Simulation summary

According to HSE06 on r2SCAN geometries, an O atom (bonded to 2 In, 1 Ga and 1 Zn; 3.66 Å from the defect) at an O vacancy holding two H (charge +2; as one H on metal and a hydroxyl; the missing O was bonded to 3 In and 1 Zn; nearest metals Zn at 1.8 Å, In at 2.1 Å, In at 2.4 Å, In at 2.4 Å and Ga at 3.8 Å) in amorphous In-Ga-Zn oxide (In:Ga:Zn = 2:1:1) (remark: such values missed their lab check; a learned potential made the glass) has a ¹⁷O C_Q of -1.02 MHz. At the LAK on r2SCAN geometries level, an O atom (bonded to 2 In and 2 Ga; 2.85 Å from the defect) at interstitial H (charge -1; as H on metal; nearest metals Zn at 1.6 Å, Zn at 2.0 Å, Ga at 2.5 Å, In at 3.2 Å and In at 3.2 Å) in In-Ga-Zn oxide (amorphous, 4:2:3 metal atomic ratio) (remark: such values missed their lab check; a learned potential made the glass; usually not the lowest form at this charge) shows a ¹⁷O C_Q of 3.17 MHz. According to LAK on r2SCAN geometries, an O atom (bonded to 2 In and 2 Ga at 1.87 to 2.59 Å) in low-density a-InGaZnO$_{4}$ (ρ = 5.53 g/cm³) (quenched, defect-free, sample ID 4) (remark: such values missed their lab check; a learned potential made the glass) has a ¹⁷O C_Q of -2.27 MHz. According to HSE06 on r2SCAN geometries, an O atom (bonded to 1 In and 2 Ga at 1.82 to 2.16 Å) in In-Ga-Zn oxide (amorphous, 1:2:1 metal atomic ratio) (quenched, defect-free, sample ID 1) (remark: such values missed their lab check; a learned potential made the glass) has a ¹⁷O C_Q of 6.11 MHz. According to r²SCAN, an O atom (bonded to 3 In and 1 Ga at 1.88 to 2.33 Å) in In-Ga-Zn oxide (amorphous, 3:1:1 metal atomic ratio) (quenched, defect-free, sample ID 1) (remark: such values missed their lab check; a learned potential made the glass) has a ¹⁷O C_Q of 3.36 MHz and an EFG asymmetry parameter η of 0.74. According to r²SCAN, an O atom (bonded to 3 In at 2.09 to 2.13 Å) in amorphous In2O3 (defect-free, quenched sample 2) (remark: such values missed their lab check; a learned potential made the glass) has a ¹⁷O C_Q of 4.63 MHz and an EFG asymmetry parameter η of 0.45. According to HSE06 on r2SCAN geometries, an O atom (bonded to 2 In and 1 Ga at 1.84 to 2.21 Å) in amorphous In-Ga-Zn oxide (In:Ga:Zn = 3:1:2) (defect-free, quenched sample 2) (remark: such values missed their lab check; a learned potential made the glass; the sign means little, as η is near 1) has a ¹⁷O C_Q of -3.68 MHz. At the r²SCAN level, an O atom (bonded to 1 In and 3 Ga; 3.77 Å from the defect) at interstitial H (charge +1; as a hydroxyl; nearest metals Ga at 2.4 Å, Ga at 2.5 Å, In at 2.6 Å, In at 2.9 Å and In at 3.1 Å) in amorphous In-Ga oxide (In:Ga = 1:2) (remark: such values missed their lab check; a learned potential made the glass) shows a ¹⁷O C_Q of -2.09 MHz and an EFG asymmetry parameter η of 0.64. According to HSE06 on r2SCAN geometries, an O atom (bonded to 2 Ga; to 1 In and 2 Ga without the defect; 1.80 Å from the defect) at interstitial H (charge -1; as a hydroxyl; nearest metals Ga at 2.5 Å, In at 2.7 Å, Ga at 2.8 Å, In at 3.1 Å and Ga at 3.3 Å) in a-In-Ga-O (cation ratio In:Ga = 1:1) (remark: such values missed their lab check; a learned potential made the glass; it may ionize in a larger cell; metals trap two of the electrons, and in HSE06 such forms are almost never as stable as charge +1; includes a lasting rearrangement of the glass) has a ¹⁷O C_Q of 4.61 MHz. According to r²SCAN, an O atom (bonded to 1 In and 3 Zn at 2.00 to 2.11 Å) in In-Ga-Zn oxide (amorphous, 1:1:4 metal atomic ratio) (quenched, defect-free, sample ID 1) (remark: such values missed their lab check; a learned potential made the glass) has a ¹⁷O C_Q of 3.25 MHz and an EFG asymmetry parameter η of 0.62. At the r²SCAN level, an O atom (bonded to 3 Ga; 3.64 Å from the defect) at interstitial H (charge -1; as a hydroxyl; nearest metals Ga at 2.4 Å, Ga at 2.7 Å, Ga at 2.8 Å, Ga at 2.9 Å and Ga at 3.1 Å) in amorphous Ga2O3 (remark: such values missed their lab check; a learned potential made the glass; metals trap two of the electrons, and in HSE06 such forms are almost never as stable as charge +1) shows a ¹⁷O C_Q of 6.24 MHz and an EFG asymmetry parameter η of 0.18. According to LAK on r2SCAN geometries, an O atom (bonded to 1 In, 2 Ga and 1 Zn at 1.91 to 2.33 Å) in In-Ga-Zn oxide (amorphous, 1:3:2 metal atomic ratio) (quenched, defect-free, sample ID 1) (remark: such values missed their lab check; a learned potential made the glass; the sign means little, as η is near 1) has a ¹⁷O C_Q of 1.81 MHz. According to r²SCAN, an O atom (bonded to 3 In and 1 Zn at 1.99 to 2.34 Å) in In-Ga-Zn oxide (amorphous, 5:1:3 metal atomic ratio) (quenched, defect-free, sample ID 4) (remark: such values missed their lab check; a learned potential made the glass) has a ¹⁷O C_Q of -1.87 MHz and an EFG asymmetry parameter η of 0.88. According to LAK on r2SCAN geometries, an O atom (bonded to 1 In, 1 Ga and 1 Zn at 1.88 to 2.13 Å) in In-Ga-Zn oxide (amorphous, 1:1:2 metal atomic ratio) (quenched, defect-free, sample ID 1) (remark: such values missed their lab check; a learned potential made the glass; the sign means little, as η is near 1) has a ¹⁷O C_Q of -2.42 MHz. According to LAK on r2SCAN geometries, an O atom (bonded to 3 In and 1 Zn at 2.08 to 2.34 Å) in a-In-Zn-O (cation ratio In:Zn = 2:1) (quenched, defect-free, sample ID 2) (remark: such values missed their lab check; a learned potential made the glass) has a ¹⁷O C_Q of 2.59 MHz. At the r²SCAN level, an O atom (bonded to 2 Ga and 1 Zn at 1.85 to 1.91 Å) in a-Ga-Zn-O (cation ratio Ga:Zn = 5:1) (quenched, defect-free, sample ID 2) (remark: such values missed their lab check; a learned potential made the glass) shows a ¹⁷O C_Q of 5.53 MHz and an EFG asymmetry parameter η of 0.39. At the LAK on r2SCAN geometries level, an O atom (bonded to 2 In and 2 Zn; 3.05 Å from the defect) at an O vacancy (charge 0; the missing O was bonded to 2 In and 1 Ga; nearest metals Ga at 1.5 Å, In at 1.8 Å, Zn at 3.2 Å, In at 3.3 Å and Zn at 3.4 Å) in In-Ga-Zn oxide (amorphous, 5:1:6 metal atomic ratio) (remark: such values missed their lab check; a learned potential made the glass; includes a lasting rearrangement of the glass) shows a ¹⁷O C_Q of 1.84 MHz. According to LAK on r2SCAN geometries, an O atom (bonded to 4 Zn at 1.90 to 2.05 Å) in a-In-Zn-O (cation ratio In:Zn = 1:3) (quenched, defect-free, sample ID 4) (remark: such values missed their lab check; a learned potential made the glass) has a ¹⁷O C_Q of 1.63 MHz. At the r²SCAN level, an O atom (bonded to 1 In and 2 Ga at 1.84 to 2.22 Å) in In-Ga-Zn oxide (amorphous, 4:1:1 metal atomic ratio) (quenched, defect-free, sample ID 2) (remark: such values missed their lab check; a learned potential made the glass) shows a ¹⁷O C_Q of 4.18 MHz and an EFG asymmetry parameter η of 0.80. At the HSE06 on r2SCAN geometries level, an O atom (bonded to 1 In and 3 Zn; 3.66 Å from the defect) at an O vacancy (charge 0; the missing O was bonded to 1 In and 3 Zn; nearest metals Zn at 1.4 Å, Zn at 1.8 Å, Zn at 1.9 Å, In at 2.3 Å and Zn at 3.0 Å) in a-In-Zn-O (cation ratio In:Zn = 1:1) (remark: such values missed their lab check; a learned potential made the glass; the sign means little, as η is near 1) shows a ¹⁷O C_Q of 3.17 MHz. At the r²SCAN level, an O atom (bonded to 1 In, 1 Ga and 2 Zn at 1.90 to 2.22 Å) in In-Ga-Zn oxide (amorphous, 2:3:1 metal atomic ratio) (quenched, defect-free, sample ID 2) (remark: such values missed their lab check; a learned potential made the glass) shows a ¹⁷O C_Q of 1.71 MHz and an EFG asymmetry parameter η of 0.65. According to r²SCAN, an O atom (bonded to 1 Ga and 3 Zn; to 1 Ga and 2 Zn without the defect; 3.05 Å from the defect) at interstitial H (charge -1; as H on metal; nearest metals Zn at 1.6 Å, Zn at 1.7 Å, Zn at 2.9 Å, Ga at 3.0 Å and Zn at 3.2 Å) in amorphous Ga-Zn oxide (Ga:Zn = 1:2) (remark: such values missed their lab check; a learned potential made the glass; usually not the lowest form at this charge) has a ¹⁷O C_Q of 3.02 MHz and an EFG asymmetry parameter η of 0.60. At the LAK on r2SCAN geometries level, an O atom (bonded to 2 In, 1 Ga and 1 Zn at 1.92 to 2.29 Å) in amorphous In-Ga-Zn oxide (In:Ga:Zn = 2:2:1) (defect-free, quenched sample 5) (remark: such values missed their lab check; a learned potential made the glass) shows a ¹⁷O C_Q of -2.34 MHz.